crystal, symmetry, system, method, remark, result
CaSr2P4, "Fdd2, #43", -, r2SCAN+rVV10 and r2SCAN, -, maximum thickness-shear electromechanical coupling coefficient k² 0.3 %; largest effective transverse piezoelectric coefficient of a clamped film 0.13 C/m²; energy-harvesting figure of merit FOM_max 0.12 GPa
NdZnSbO, P4/nmm, -, r²SCAN, -, r.m.s. amplitude of thermal vibration of Nd along the c-axis at T = 298 K 0.090 angstrom; √⟨u_⊥c²⟩ of Nd at 298 K 0.080 angstrom; r.m.s. amplitude of thermal vibration of Zn along the c-axis at T = 298 K 0.137 angstrom; √⟨u_⊥c²⟩ of Zn at 298 K 0.121 angstrom; r.m.s. amplitude of thermal vibration of Sb along the c-axis at T = 298 K 0.104 angstrom; √⟨u_⊥c²⟩ of Sb at 298 K 0.109 angstrom
ZrCrCa2O6, "P21/c, #14", -, HSE, -, electronic dielectric constant 4.95; RI 2.22; birefringence Δn 0.071; R (below E_g) 0.144; α_el 15.9 Å³ per formula unit
CoMgO2, "P21/m, #11", T = 300 K, r2SCAN+U, -, heat-carrier mean free path (median) 60 nm; thermal-conductivity-weighted median phonon group velocity 4.3 km s⁻¹; median τ_ph (heat carriers) 13 ps
Ca3SbP, "Pmmn, #59", T = 300 K, r2SCAN+rVV10, -, "lattice heat conductivity 1.4 W/mK; lattice thermal conductivity without isotope scattering 1.4 W/mK; lattice contribution to the thermal conductivity with 100 nm grains 1.2 W/mK; lattice component of thermal diffusivity 1.0 mm²/s; C_V per unit volume 1.37 MJ/(m³ K); anharmonic linewidth/frequency (heat-capacity-weighted, %) 5.5"
maricite-type sodium iron phosphate, -, T = 300 K, r2SCAN+U, -, frequency below which phonons contribute 50% of κ_L in 100 nm grains 88 1/cm; frequency below which phonons contribute 90% of κ_L in 100 nm grains 260 1/cm
ordered Hf0.5Ti0.5O2, "P-1, #2", electron carriers, HSE06 + spin-orbit coupling, "The electrons are so heavy that they may hop rather than move in bands, which the calculation assumes", "Seebeck coefficient (1e+18 cm⁻³ doping, 900 K) -866 μV K⁻¹; Seebeck coefficient (1e+19 cm⁻³ doping, 900 K) -667 μV K⁻¹; Seebeck coefficient (1e+20 cm⁻³ doping, 900 K) -469 μV K⁻¹; Seebeck coefficient (1e+21 cm⁻³ doping, 900 K) -272 μV K⁻¹"
CrLaS3, "Pnma, #62", T = 600 K, r²SCAN, -, lattice thermal conductivity κ_L of an individual 100 nm crystallite along the a axis 1.4 W/mK; b-axis κ_ph within one 100 nm crystallite 3.2 W/mK; lattice thermal conductivity along the c axis within a single 100 nm grain 1.5 W/mK
Mo2Cs3Cl9, "P63/mmc, #194", T = 300 K, r2SCAN+U+rVV10, -, "lattice heat conductivity 0.58 W/mK; lattice thermal conductivity without isotope scattering 0.59 W/mK; lattice contribution to the thermal conductivity with 100 nm grains 0.49 W/mK; lattice component of thermal diffusivity 0.43 mm²/s; C_V per unit volume 1.34 MJ/(m³ K); anharmonic linewidth/frequency (heat-capacity-weighted, %) 5.0"
MgZn2As2O8, "P21/c, #14", -, r²SCAN, -, energy above the hull (EAH) 0.0 meV per atom; atomisation energy per atom 4.32 eV atom⁻¹; density ρ 4.20 g/cm3
barium tetrafluoroborate (Ba(BF4)2), "C2/m, #12", -, r²SCAN, -, pressure coefficient of the highest-frequency mode 7.5 cm-1/GPa; −d ln ω_max/d ln V 0.27; minimum mode Grüneisen parameter for frequencies at or above 50 cm-1 -1.9; bulk modulus of elasticity 40 GPa
BaAs2P, C2/m, at 600 K, r2SCAN+rVV10, -, "lattice heat conductivity 1.1 W/mK; lattice thermal conductivity without isotope scattering 1.1 W/mK; lattice contribution to the thermal conductivity with 100 nm grains 0.93 W/mK; lattice component of thermal diffusivity 0.75 mm²/s; C_V per unit volume 1.52 MJ/(m³ K); anharmonic linewidth/frequency (heat-capacity-weighted, %) 4.0"
Ca4GeSe5, "I4, #79", T = 300 K, r2SCAN+rVV10, -, frequency below which phonons contribute 50% of κ_L in 100 nm grains 90 1/cm; frequency below which phonons contribute 90% of κ_L in 100 nm grains 184 1/cm
BaSrAgBi, F-43m, -, r2SCAN+rVV10, -, Ba phonon band center 79 1/cm; Sr phonon band center 87 1/cm; Ag phonon band center 49 1/cm; Bi phonon band center 65 1/cm
ZnNa2O2, "P21/c, #14", -, r²SCAN, -, phonon free energy F_ph(50 K) 49 meV per atom; phonon free energy F_ph(100 K) 47 meV per atom; phonon free energy F_ph(200 K) 35 meV per atom; phonon free energy F_ph(298 K) 14 meV per atom; phonon free energy F_ph(600 K) -90 meV per atom; phonon free energy F_ph(1000 K) -286 meV per atom
Ca2BaSbAs, "P4mm, #99", -, r2SCAN+rVV10 and r2SCAN, -, phonon frequency ω of the mode with the highest Raman intensity 51 1/cm; integrated intensity of the strongest Raman line as a percentage of the total 39; Raman efficiency of the strongest peak 890 ×10⁻⁹ per cm per sr; Raman efficiency summed over all modes 2300 ×10⁻⁹ per cm per sr; ⟨ε_∞⟩ 6.21